Simulation summary

r2SCAN predicts that a Co<sub>Zr</sub> center in K2NiF4-type Ba<sub>2</sub>ZrO<sub>4</sub> (1 of 5 replaced) has a ΔE<sub>sub</sub> of 8.96 eV.
PET-MAD-S 1.6 (machine-learned potential) gives In substituting for Si in Ti5Si3 (P63/mcm) (1 in 12) a ΔE<sub>sub</sub> of 2.18 eV.
HSE06 gives Al substituting for Mg in MgCu2O3 (Pmmn) (1 in 8) (remark: doubtful: the cells may differ in a second way, such as a distortion that only some of them made, so their differences needn't come from the stated change) a ΔE<sub>sub</sub> of -1.53 eV.
SevenNet-0 (machine-learned potential) predicts that a Cu<sub>Al</sub> center in MoSi2-type Au<sub>2</sub>Al (1 of 9 replaced) has a ΔE<sub>sub</sub> of 0.54 eV.
r2SCAN gives a Pb<sub>Cd</sub> center (site 2 of 2) in MgCd<sub>2</sub>Te<sub>3</sub> (Cc) (1 of 12 replaced) a ΔE<sub>sub</sub> of 0.84 eV.
BEEF-vdW predicts that Nb substituting for Ta (site 1 of 2) in HfTa3C4 (I4/mmm) (1 in 12) (remark: doubtful: it includes the strain energy of another functional's geometry) has a ΔE<sub>sub</sub> of 0.06 eV.
PBEsol predicts that a Na<sub>In</sub> center (11-fold site) in Ni<sub>2</sub>In<sub>3</sub> (P-3m1) (1 of 27 replaced) has a ΔE<sub>sub</sub> of 1.13 eV.
PBEsol gives an Ir<sub>Rh</sub> center in Nb<sub>6</sub>MnRh (Pm-3) (1 of 4 replaced) a ΔE<sub>sub</sub> of -0.63 eV.